First-principles data

Formula	Space group	Case	Theory	Remark	Electron capture cross-section σ_n at 300 K via direct multiphonon emission, defect charge q = +3 before capture [cm²]	Electron capture cross-section σ_n at 150 K via direct multiphonon emission, defect charge q = +3 before capture [cm²]	Electron capture cross-section σ_n at 450 K via direct multiphonon emission, defect charge q = +3 before capture [cm²]	C_n (300 K, direct multiphonon capture, defect charge q = +3 before capture) [cm³/s]	Activation energy of the electron capture cross-section near 300 K, charge state +3 [eV]
InGaZnO4	P2/m	Hf on In's site next to W on In's site, with its cations ordered, on the In site with 6 O neighbours at a mean 2.19 Å and the In site with 6 O neighbours at a mean 2.19 Å, net spin 1 μB at charge +3 and 2 μB at charge +2, in a metastable form at charge +3	HSE06 + one-dimensional multiphonon theory	the pair isn't bound at some charges; other routes probably dominate; such values missed their lab check badly, and real capture can be far faster	1.2e-15	2.5e-15	7.2e-16	2.7e-08	-0.03